Calculated properties

compound; method; remark; result
Fm-3m GeTe(100) on Pm-3m BaSnO3(100), fit 3; r2SCAN+rVV10; -; "work of separation W_sep 0.874 J m-2; closest atomic contact across the interface 1.96 Å; interface dipole 0.391 eV"
P4/nmm BiOF(001)/P4/mmm Ca3BN3(110) interface; r2SCAN+rVV10; -; "work of separation W_sep 0.890 J m-2; closest atomic contact across the interface 2.22 Å; interface dipole 1.26 eV"
R-3m CsICl2(0001) on P63/mmc MoSe2(0001); r2SCAN+rVV10; -; "work of separation W_sep 0.171 J m-2; closest atomic contact across the interface 3.27 Å; interface dipole 0.126 eV"
Fm-3m BaF2(111)/F-43m InP(111)A interface, coincidence cell 3; r2SCAN+rVV10; -; "work of separation W_sep 0.647 J m-2; closest atomic contact across the interface 2.35 Å; interface dipole -0.954 eV"
P63mc AlN(10-10)/Fm-3m MgO(100) interface, coincidence cell 2; r2SCAN+rVV10; -; "work of separation W_sep 1.37 J m-2; closest atomic contact across the interface 1.87 Å; interface dipole 1.88 eV"
R-3m CdCN2(01-12)/P63/mmc WSe2(0001) interface; r2SCAN+rVV10; -; "work of separation W_sep 0.373 J m-2; closest atomic contact across the interface 3.12 Å; interface dipole 0.0667 eV"
P63/mmc PdTe(10-10)/Fm-3m Ag(110) interface; r2SCAN+rVV10; -; "work of separation W_sep 1.58 J m-2; closest atomic contact across the interface 2.86 Å; contact potential difference Φ(PdTe) − Φ(Ag) 0.743 eV"
Fm-3m KCl(100)/P42/mnm GeO2(100) interface; r2SCAN+rVV10; -; "work of separation W_sep 0.341 J m-2; closest atomic contact across the interface 2.69 Å; interface dipole -0.632 eV"
P6/mmm LaZn5(10-10)/Pmmn Cu3Sn(001) interface, coincidence cell 4; r2SCAN+rVV10; -; "work of separation W_sep 2.23 J m-2; closest atomic contact across the interface 2.32 Å; contact potential difference Φ(LaZn5) − Φ(Cu3Sn) -0.604 eV"
Pm-3m CsPbBr3(110)/I-43d Bi4Ge3O12(110) interface; r2SCAN+rVV10; -; "work of separation W_sep 0.549 J m-2; closest atomic contact across the interface 2.27 Å; interface dipole 0.139 eV"
Al3Sc(111) in contact with Al-terminated Ti2AlC(0001); r2SCAN+rVV10; -; "work of separation W_sep 2.30 J m-2; work of adhesion Wad (at most 2γ_metal) 2.30 J m-2; contact angle 57.8 degrees; metal–substrate distance 2.39 Å"
P-3m1 CaMg2N2(0001)/Fm-3m SrS(100) interface; r2SCAN+rVV10; -; "work of separation W_sep 0.552 J m-2; closest atomic contact across the interface 2.64 Å; interface dipole 0.477 eV"
P63/mmc Mg(0001)/Pm-3n Mo3Ga(100) interface; r2SCAN+rVV10; -; "work of separation W_sep 2.43 J m-2; closest atomic contact across the interface 2.63 Å; contact potential difference Φ(Mg) − Φ(Mo3Ga) -0.349 eV"
Im-3m Li(110)/P-62m Pd2Si(11-21) interface, coincidence cell 4; r2SCAN+rVV10; -; "work of separation W_sep 2.24 J m-2; closest atomic contact across the interface 2.46 Å; contact potential difference Φ(Li) − Φ(Pd2Si) -1.76 eV"
Cmcm BaCu4S3(011)/P-4m2 AlGaAs2(100) [zincblende (110)] interface; r2SCAN+rVV10; -; "work of separation W_sep 1.08 J m-2; closest atomic contact across the interface 2.25 Å; interface dipole -0.264 eV"
R-3m B13C2(01-12)/Pm-3m AuZn(110) interface; r2SCAN+rVV10; -; "work of separation W_sep 2.80 J m-2; closest atomic contact across the interface 2.02 Å; contact potential difference Φ(B13C2) − Φ(AuZn) 0.0770 eV"
Pmc21 InGaN2(010) [wurtzite (10-10)]/Pmn21 Cu2CdSiSe4(110) interface, coincidence cell 2; r2SCAN+rVV10; -; "work of separation W_sep 0.897 J m-2; closest atomic contact across the interface 1.94 Å; interface dipole -0.0131 eV"
In(101) in contact with Y2Si2O7(111); r2SCAN+rVV10; this method failed a lab check: a work of adhesion's change between two substrates; "work of separation W_sep 0.510 J m-2; work of adhesion Wad (at most 2γ_metal) 0.505 J m-2; contact angle 91.3 degrees"
I41/amd MoB(001)/Fm-3m Cu(111) interface; r2SCAN+rVV10; -; "work of separation W_sep 3.91 J m-2; closest atomic contact across the interface 2.10 Å; contact potential difference Φ(MoB) − Φ(Cu) -0.238 eV"
P-3m1 SrMg2As2(10-11) on I-42d CuInS2(103); r2SCAN+rVV10; -; "work of separation W_sep 0.893 J m-2; closest atomic contact across the interface 2.39 Å; interface dipole -2.39 eV"
P42/mnm ZnF2(100)/Pnnm In4Te3(010) interface; r2SCAN+rVV10; -; "work of separation W_sep 0.376 J m-2; closest atomic contact across the interface 2.31 Å; interface dipole 0.975 eV"
C2/m TaSb2(20-1)/Fm-3m Cu(110) interface, coincidence cell 3; r2SCAN+rVV10; -; "work of separation W_sep 2.26 J m-2; closest atomic contact across the interface 2.47 Å; contact potential difference Φ(TaSb2) − Φ(Cu) 0.322 eV"
Pm-3m Cu3Au(100)/I41/amd Mg2NF(001) interface; r2SCAN+rVV10; this method failed a lab check: work of separation; work of separation W_sep 1.36 J m-2
P21/c Pd7Se2(001)/Fm-3m Cu(110) interface, coincidence cell 2; r2SCAN+rVV10; -; "work of separation W_sep 2.99 J m-2; closest atomic contact across the interface 2.44 Å; contact potential difference Φ(Pd7Se2) − Φ(Cu) 0.431 eV"
Fm-3m Pt(100)/Pm-3m KTaO3(100) interface; r2SCAN+rVV10; this method failed a lab check: work of separation; work of separation W_sep 0.649 J m-2
F-43m ThNiSn(110) on I-42d CuGaSe2(110); r2SCAN+rVV10; -; "work of separation W_sep 1.61 J m-2; closest atomic contact across the interface 2.27 Å; interface dipole -1.30 eV"
C2221 Y3TaO7(100)/I-42d CuGaS2(110) interface; r2SCAN+rVV10; -; "work of separation W_sep 0.881 J m-2; closest atomic contact across the interface 1.84 Å; interface dipole -2.05 eV"
F-43m HoNiSb(110) on P63/mmc MoTe2(0001); r2SCAN+rVV10; -; "work of separation W_sep 0.776 J m-2; closest atomic contact across the interface 2.51 Å; interface dipole -0.500 eV"
P63mc CdSe(10-10)/P21/m V2O5(001) interface; r2SCAN+rVV10; -; "work of separation W_sep 0.251 J m-2; closest atomic contact across the interface 2.36 Å; interface dipole -1.34 eV"
C2/c LuNbO4(010) on Fm-3m Na2O(111); r2SCAN+rVV10; -; "work of separation W_sep 0.399 J m-2; closest atomic contact across the interface 2.37 Å; interface dipole 1.07 eV"
Pb(001) in contact with SnO2-terminated BaSnO3(001); r2SCAN+rVV10; this method failed a lab check: a work of adhesion's change between two substrates; "work of separation W_sep 0.960 J m-2; work of adhesion Wad (at most 2γ_metal) 0.933 J m-2; contact angle 0 degrees"
Fm-3m ScAs(100) on Fm-3m TiN(100), fit 2; r2SCAN+rVV10; -; "work of separation W_sep 0.943 J m-2; closest atomic contact across the interface 2.55 Å; contact potential difference Φ(ScAs) − Φ(TiN) 1.47 eV"